## CH3C(=NCH3)NHCH3 adsorbed on RuAl(110) with mixed Al/Ru termination, HMe-amd: N,N'-dimethylacetamidine
rev-vdW-DF2 results
zero-point energy change on adsorption: 0.06 eV
net Bader charge on the adsorbate: -0.59 e
work function change on adsorption (one adsorbate per 1.01 nm²): -1.22 eV
highest harmonic wavenumber of the adsorbate: 3337 cm-1

## amorphous SiO2 with an amorphous HfO2 overlayer, O vacancy with added H (charge +3; 0.9 Å into the amorphous HfO2 from the interface; nearest its centre are H at 0.0 Å, O at 1.0 Å and O at 2.3 Å) in a stack
PBEsol on HSE06 geometries results
remark: atoms' shifts narrowly missed their lab check; one small model of the interface; includes a wider rearrangement of the stack; atoms move off their sites; the passivant doesn't stay bonded at the defect
initial-state O 1s binding-energy shift caused by the defect (one atom 2.9 Å from the defect's centre): 0.30 eV
initial-state O 1s binding-energy shift caused by the defect (one atom 3.3 Å from the defect's centre, the lower in value of 2 sorts there): 0.15 eV
initial-state O 1s binding-energy shift caused by the defect (one atom 3.3 Å from the defect's centre, the higher in value of 2 sorts there): 0.90 eV
initial-state Si 2p binding-energy shift caused by the defect (one atom 3.3 Å from the defect's centre): 0.57 eV
initial-state O 1s binding-energy shift caused by the defect (one atom 3.4 Å from the defect's centre): 0.37 eV
initial-state O 1s binding-energy shift caused by the defect (one atom 3.5 Å from the defect's centre): -0.04 eV

## the reaction IrCl3* → IrCl2* + Cl* on Si-terminated IrSi(011) (axes b < a < c) precovered with 19.1 Ir per nm², 1.57 nm² cell
harmonic transition-state theory on optB88-vdW//rev-vdW-DF2 results
remark: the same calculation in rev-vdW-DF2 missed its lab check on clean surfaces' barriers; the surface itself rearranges; an adsorbed state may be short-lived; it may split as it lands; may be too fast, as any rise to the separated fragments isn't counted
log10 of the forward rate constant in s⁻¹ (200 °C): 11.1
log10 of the forward rate constant in s⁻¹ (300 °C): 11.4
log10 of the forward rate constant in s⁻¹ (400 °C): 11.5

## (010)-oriented β-Ga2O3 with a hydroxylated surface (terminal OH: 5.8 × 10¹⁴ cm⁻², bridging OH: 5.8 × 10¹⁴ cm⁻²), Ga atom (in C4H10GaO3; bonded to 2 C, and to 2 O of the surface) of the adsorbed product of the step O-GaEt2* + O3 → O-GaEt(CH2CH2-OOOH)* (earlier: GaEt3 binds at O-H and loses Et as C2H6), 0.73 nm⁻² coverage
r²SCAN+rVV10 results
remark: the product may have lower forms
shortest bond length Ga-C: 1.97 Å
longest bond length Ga-C: 1.98 Å
shortest bond length Ga-O (to the surface): 1.92 Å
longest bond length Ga-O (to the surface): 1.98 Å
height above the adsorbate-free surface's top heavy atom: 0.0 Å

## ZrO2 (Pca21), interstitial Cl
r2SCAN results
Bader charge of the Cl atom (defect charge -4): -0.70 e

## otherwise Cl-covered Ge(001)-2×1, reaction I* + H* → HI(g) (recombinative desorption) at the two atoms of one dimer (Ge-I and Ge-H), 2.56 nm² cell
HSE06-D3(BJ)//r²SCAN+rVV10 results
remark: not checked against measurements
reaction energy (to the separated products): 2.36 eV

## hydrogenated amorphous Si network (H12Si108) in which 10% of the atoms are H, reaction Si-H + CH3OH → Si-OCH3 + H2 of one molecule with one Si-H bond, at one representative 1.5 Å bond, attacked Si with bond lengths Si–H 1.50 Å and Si–Si 2.38, 2.39 and 2.41 Å, leaving H bonded to 1 Si
r²SCAN+rVV10 results
remark: this method missed its lab check on reaction energies; a learned potential made the glass; some cells of the glass have a lower form
free energy of reaction (each gas at 1 bar, with the by-product removed to the gas, 25 °C): 0.19 eV
free energy of reaction (each gas at 1 bar, with the by-product removed to the gas, 400 °C): 0.43 eV
free energy of reaction (each gas at 1 bar, with the by-product removed to the gas, 900 °C): 0.69 eV

## GaN(10-10), with one F on each top Ga and one H on each top N, surface F atom (bonded to Ga, and to Hf of the adsorbate; 0.2 Å above the adsorbate-free surface's top heavy atom; one of 2 alike) beside reacted Hf(NMe2)4 (turned into C8H25HfN4 (with H from the slab, on F)), 1.01 nm⁻² coverage
r²SCAN ΔSCF on r²SCAN+rVV10 geometries results
remark: its lab check passed, but had no case like this; other products may be lower
core-level F 1s binding energy (from the vacuum level of the adsorbate-free surface, calibrated to one measured line): 691.88 eV

## amorphous multicomponent oxide with In, Ga and Zn cations in a mole ratio of 3:2:1, O atom (bonded to 2 In and 1 Ga; 3.54 Å from the defect) at interstitial H (charge +1; as a hydroxyl; nearest metals Ga at 2.5 Å, In at 2.6 Å, In at 2.8 Å, In at 3.1 Å and In at 3.3 Å)
LAK on r²SCAN geometries results
remark: such values missed their lab check; a learned potential made the glass
quadrupole coupling C_Q of ¹⁷O: 4.30 MHz

## P-3m1 hexagonal La2O3 (10-10) film, free-standing, 5 cation layers, Miller indices referred to a 3.9 × 3.9 × 6.1 Å cell, clean surface
r²SCAN+rVV10 results
remark: not checked against measurements
surface energy (mean of both faces): 1.65 J/m²
energy relative to the bulk hexagonal (P-3m1) phase: 492.1 meV per cation
magnitude of the difference between its faces' vacuum levels: 0.03 eV

## Si–I bond scission in SiI* to give Si* and I* on Co/Si-terminated CoSi2(110)
rev-vdW-DF2 results
remark: this method missed its lab check
activation barrier from the adsorbed reactant: 0.39 eV

## zincblende GeSi, iron-for-silicon substitution (FeSi), an ordered alloy, charge 0, spin 2, about C3v symmetry, nucleus: Fe with 4 Ge at 2.42 to 2.47 Å, part of the defect and with the most spin
HSE06 results
remark: transition-metal guests' couplings missed their lab check; the orbital term is left out, and may be large
isotropic ⁵⁷Fe hyperfine coupling a: -6.67 MHz
axial ⁵⁷Fe hyperfine coupling b (A∥ = a + 2b): -0.94 MHz

## the aqueous cleavage of the Hf-N bond of Hf(OH)3-NHHf(OH)3 (a cluster model of the oxidised surface of a nitride of Hf) by H3PO4, 3 further explicit waters, etchant at 1 mol/L, a path on which the metal first binds the new group
r²SCAN-D4/SMD//B3LYP-D4 results
remark: this method missed its lab check; no saddle was found, so a constrained structure stands in for it; includes the metal's uptake of water; the metal may hold too few waters; forms with a further bridge, which can be much lower, were left out
Gibbs energy of the third transition state relative to the separated reactants (Hf-N breaks, 25 °C): -165.5 kJ/mol

## gaseous PH(NiPr2), name: (diisopropylamido)hydridophosphorus
ωB97M-V//ωB97X-D3(BJ) results
remark: not checked against measurements
adiabatic ionization energy: 6.31 eV

## uncovered (100) face of copper, C atom (bonded to 3 H and Si; one of 3 alike) of intact adsorbed SiMe3(NMe2), 0.99 nm⁻² coverage
RPBE ΔSCF on r²SCAN+rVV10 geometries results
remark: its lab check passed, but had no case like this; the hole is probably overscreened in this small cell
core-level C 1s binding energy (from the Fermi level, calibrated to one measured line): 284.47 eV

## inward diffusive transport of boron at the stepped (211)-oriented Ir surface, B areal density 1.4 nm⁻², initial state: most stable surface site, final state: most stable subsurface site no deeper than 2.15 Å
BEEF-vdW on rescaled rev-vdW-DF2 geometries results
remark: not checked against measurements; the saddle leads to a state with a displaced host atom
overall barrier (without zero-point energy): 1.65 eV